crystal	space group	system	theory	remark	result
MnLiCsTe2	I-4m2	ε_biax = +1.6% in the (001) plane	PBEsol+DMFT	not the ground state	maximum long-time d-shell magnetic moment in the paramagnetic phase 4.820 Bohr magnetons; largest unscreened (instantaneous) d-shell local moment 4.839 Bohr magnetons
Ba2SrMg	P4/mmm	-	PBEsol	-	θD^el 141.9 K
Sn4PbS5	C2/m	-	PET-MAD-S 1.6 (machine-learned potential)	-	Hill shear modulus 27.51 GPa; modulus of elasticity (Hill average) 70.68 GPa; Poisson's ratio νH in the Hill approximation 0.285; polycrystalline longitudinal sound velocity 4.055 km/s; isotropic aggregate VS 2.225 km/s; θD^el 252.0 K
Cd3ZnS4	Pmm2	-	HSE06	-	calculated band-gap energy 2.28 eV
ZnTe	F-43m	-	PBEsol	-	highest phonon frequency at q = 0 for the cell used in the calculation 181.0 cm⁻¹
NbWTe4	Amm2	-	r²SCAN+rVV10	-	calculated band-gap energy 0.00 eV
CuNiSr2	R3m	at the lattice parameters of Sr2AuCu	rSCAN	-	near-Fermi-level density of states (DOS, window half-width ≈ 0.2 eV) 0.735 states/eV per atom
chalcopyrite CuBSe2	-	-3% [001] uniaxial strain	PBEsol	-	volume per atom 16.5 Å³/atom